Calculated properties

KCl, film with its surfaces parallel to the (110) planes, about 11 Å thick, with Ag for the outermost K
functional: PBE0@PBE
calculated band gap E<sub>g</sub>: 4.46 eV

orthorhombic ordered W<sub>0.5</sub>Mo<sub>0.5</sub>Se<sub>2</sub> (Pmmn), 2D sheet, 4 layers
functional: PBE+D3(BJ)
average nearest-neighbor distance: 2.532 Å
geometric thickness (center to center of the outermost atoms): 22.57 Å
average layer spacing d<sub>avg</sub>: 6.402 Å